Calculated properties

1. Ta6Ga2Ge9As in C2, monoclinic: LDA total magnetic moment per atom 0.00 μB/atom
2. Cs7Sr4Ta6O20 in I4/mmm, tetragonal: r²SCAN+rVV10 (remark: the magnetic order is undecided) total magnetic moment per atom 0.02 μB/atom
3. V16Si16As15Te in P4mm, tetragonal: r2SCAN total magnetic moment per atom 0.00 μB/atom
4. Ni2Tl2Ga in P-3m1: r2SCAN total magnetic moment per atom 0.00 μB/atom
5. Y2Ir in Fm-3m: r2SCAN total magnetic moment per atom 0.00 μB/atom
6. Mg11Al6Ti6O32 in R-3m, rhombohedral: HSE06 total magnetic moment per atom 0.00 μB/atom
7. Hf4GeB6 in P-6m2, hexagonal: r2SCAN total magnetic moment per atom 0.00 μB/atom
8. Pb2YSbO6 in C2/c, monoclinic: r2SCAN total magnetic moment per atom 0.00 μB/atom
9. Li3IrPt4 in P3m1, trigonal: r²SCAN+rVV10 total magnetic moment per atom 0.00 μB/atom
10. GeWO4 in Cc, monoclinic: r2SCAN total magnetic moment per atom 0.00 μB/atom
11. Na2MgO2 in Ibam, orthorhombic: r2SCAN total magnetic moment per atom 0.00 μB/atom
12. Y5Co4Al3 in Pm: r2SCAN total magnetic moment per atom 0.01 μB/atom
13. HgSn6As18 in R-3m, rhombohedral: r²SCAN+rVV10 total magnetic moment per atom 0.00 μB/atom
14. iron orthovanadate in P3121, trigonal: r²SCAN+U total magnetic moment per atom 0.00 μB/atom
15. Mg3B4 in R-3m, rhombohedral: r2SCAN total magnetic moment per atom 0.00 μB/atom
16. Mg3Hf4Co4Cu3Sb7 in Imm2: r2SCAN total magnetic moment per atom 0.00 μB/atom